First-principles data

HSE06 predicts that BaCaSr2Au8 [C2/m, #12] (remark: doubtful: the cell and its end members may not have kept one structure) has an energy of mixing from BaSrAu4 and CaSrAu4 in the Immm structure of 10.02 meV/atom.